First-principles data

Crystal; System; Theory; Remark; Barrier for electron emission from the metal Fermi level to the oxide conduction band edge [eV]
a-Al2O3 film with W(110) top and bottom electrodes and 6.2 × 10¹⁴ extra O atoms/cm²; interface no. 2; HSE06; "one small model of the interface; this method failed its lab check"; 1.55
TiN(001)/a-ZrO2/TiN(001) sandwich structure with 5.2 additional oxygen atoms per square nanometre; interface no. 2; HSE06; "one small model of the interface; this method failed its lab check"; 1.95